compound	symmetry	functional	remark	result
Y2PdAg	P4/mmm, #123	hybrid DFT (HSE06)	doubtful	average Fermi velocity 6.716 10⁵ m/s
In4As3Bi	P-43m	DFT (PBEsol)	-	E_f -0.1 eV atom⁻¹